Simulation summary

At the r²SCAN on HSE06 geometries level, interstitial O in zinc(II) oxide (charge +1, spin 1/2, about C1 symmetry, nucleus: O with 4 Zn at 1.93 to 1.98 Å, 2.86 Å from the atom with the most spin) shows a quadrupole coupling eQVzz/h of ¹⁷O of -0.83 MHz and a net spin on the atom (in its Voronoi cell) of 0.028 electrons.
According to r²SCAN on HSE06 geometries, Mg on Si's site next to N on O's site in α-quartz SiO2 (P3221) (charge +1, spin 1, about C1 symmetry, nucleus: O with 1 Si at 1.57 Å and 1 Mg at 1.84 Å, 2.86 Å from the atom with the most spin) has a quadrupole coupling eQVzz/h of ¹⁷O of -2.18 MHz and a net spin on the atom (in its Voronoi cell) of 0.022 electrons.